DFT results

gaseous SnMe(NH2)2, name: diamido(methyl)tin | ωB97X-D3(BJ) | highest Hirshfeld fragment spin population among the amido ligands: 0.15